| compound | space group | theory | remark | electron band mass [m₀] |
|---|---|---|---|---|
| Ga2Si2O7 | C2/m, no. 12 | DFT (r2SCAN) | - | 0.40 |
| chalcopyrite LiGaSe2 | - | HISS+SOC | - | 0.26 |
| LiYTe2 | I41/amd | DFT (PBEsol) | - | 0.30 |
| Na2RbPS4 | I-42m, no. 121 | r²SCAN+SOC | - | 0.74 |
| BeZn5S4Te2 | P3m1, no. 156 | DFT (PBEsol) | - | 0.16 |
| CsAlH4 | F-43m, no. 216 | DFT (r2SCAN) | - | 0.88 |
| Ag4TiGeS6 | P1, no. 1 | optPBE-vdW | doubtful | 1.37 |
| LaAlSe2 | Pmn2_1, no. 31 | DFT (r2SCAN) | - | 0.94 |
| CdSn2O2Br2 | C2/m, no. 12 | DFT-LDA | - | 0.43 |
| HfAuAl | F-43m, no. 216 | DFT (r2SCAN) | - | 0.39 |
| V2MoWO10 | P-4, no. 81 | r²SCAN+D3(BJ) | not the ground state; doubtful | 1.39 |
| Ba4Sn3O10 | I4/mmm | DFT (PBEsol) | - | 0.31 |
| SrZn4S5 | C2/m | DFT (PBEsol) | - | 0.42 |
| LaCuO2 | Pmma, no. 51 | hybrid DFT (HSE06) | - | 0.58 |
| MnHfF6 | R-3, no. 148 | DFT (r2SCAN) | doubtful | 1.81 |
| CsLuTe2 | R-3m, no. 166 | AM05 | - | 0.39 |